1. amorphous-phase InGaZnO4, O atom (bonded to 2 In and 2 Ga; 3.52 Å from the defect) at an O vacancy (charge +2; the missing O was bonded to 2 In, 1 Ga and 1 Zn; nearest metals In at 2.3 Å, In at 2.3 Å, Zn at 2.5 Å, Ga at 2.9 Å and Ga at 3.2 Å): DFT (r2SCAN) (remark: not checked against measurements; a learned potential made the glass; without the cell's charged background, about 0.2 eV higher per unit of positive charge; with the core hole its sign may differ) O 1s XPS binding energy shift (initial-state approximation) referenced to the mean of all O sites in the defect-free film 0.37 eV, O 1s BE shift (initial state only, same atom, defective minus pristine) 0.23 eV